C14 Laves phase ScTc2 [P63/mmc] was studied in r²SCAN, where its reflectance (450 nm) equals 59 %, its reflectance (550 nm) equals 64 %, its reflectance (633 nm) equals 67 % and its reflectance (650 nm) equals 68 %.
CoMoTi<sub>2</sub> [Fm-3m, no. 225] was studied in r²SCAN, where its mean Bader charge (Ti) equals 1.20 e, its mean Bader charge (Mo) equals -1.08 e and its mean Bader charge (Co) equals -1.32 e.
Ga<sub>2</sub>InPd<sub>2</sub> [P-3m1, no. 164] was studied in r²SCAN, where its quadrupole coupling size (In) equals 442 MHz, its highest NQR line (In) equals 73.7 MHz, its field gradient Vzz (Ga) equals -10.3 ×10²¹ V/m², its field gradient's asymmetry (Ga) equals 0.00, its quadrupole coupling size (Ga) equals 42.8 MHz and its highest NQR line (Ga) equals 21.4 MHz.
Within r²SCAN, MoNi2B4 [Immm] is found to have a wavelength (dip in reflectance) of 560 nm and a reflectance (dip in reflectance) of 45 %.